DFT results

formula & space group & method & volume [Å³ per atom] \\
\hline
ordered K0.5Li0.5Ta0.5Nb0.5O3 & R3 & SevenNet-0 (machine-learned potential) & 13.0 \\